First-principles data

[PET-OMat-S (machine-learned potential)] CdMnS2 (#12): B0 = 73 GPa
[GFN1-xTB (tight binding)] 2H-Si0.5Ge0.5: B0 = 76 GPa
[PET-MAD-S 1.6 (machine-learned potential)] Sn3P4 (#176): B0 = 48 GPa
[PET-OMAD-S (machine-learned potential)] ordered InP0.4As0.4Sb0.2 (#160): B0 = 54 GPa
[SevenNet-l3i5 (machine-learned potential)] ordered Sn0.5Si0.5O2 (#12): B0 = 184 GPa
[MACE-MPA-0 (machine-learned potential)] Li4CaHgSn2 (#166): B0 = 28 GPa
[MACE-MPA-0 (machine-learned potential)] MnOsCoNi5 (#25): B0 = 206 GPa
[rigid-ion Morse (force field)] ordered Mg0.5Zn0.5SnO3 (#146): B0 = 149 GPa
[LDA] clausthalite (PbSe): B0 = 59 GPa; vs measured: bulk modulus 54.1 GPa (298 K)
[PET-OMat-S (machine-learned potential)] ordered Hf0.5Ti0.5VO4 (#6): B0 = 65 GPa
[PBE] ordered PdGe0.5Si0.5 (#123): B0 = 138 GPa
[GFN1-xTB (tight binding)] Ga4Al2P3As3 (#156): B0 = 59 GPa
[PBEsol] Au (remark: doubtful): B0 = 177 GPa; vs measured: bulk modulus 166 GPa (fcc)
[PET-OMat-S (machine-learned potential)] TaNbRu6 (P4/mmm): B0 = 253 GPa
[PET-OMat-S (machine-learned potential)] body-centered cubic Na: B0 = 8 GPa; vs measured: bulk modulus 6.8 GPa (300 K)
[SevenNet-l3i5 (machine-learned potential)] Mn3TlTe3 (#176): B0 = 30 GPa
[PET-MAD-S 1.6 (machine-learned potential)] Hg2MgZn3Se6 (#9): B0 = 53 GPa
[r²SCAN] Cu: B0 = 164 GPa; vs measured: bulk modulus 139 GPa (extrapolated to 0 K)
[SevenNet-l3i5 (machine-learned potential)] Ba3ZrSn2O9 (#123): B0 = 143 GPa
[MACE-MPA-0 (machine-learned potential)] KLi2PS4 (I-42m): B0 = 29 GPa
[revPBE] NaCl-type NaBr: B0 = 16 GPa; vs measured: bulk modulus 19.9 GPa (rocksalt, 293 K)
[PBEsol] NiAl2 (#139): B0 = 134 GPa
[PET-MAD-S 1.6 (machine-learned potential)] HfMoN2 (#164): B0 = 266 GPa
[PET-OMAD-S (machine-learned potential)] ordered InP0.5Sb0.5 (#115), ordered, space group P-4m2, 50% unlike pairs: B0 = 51 GPa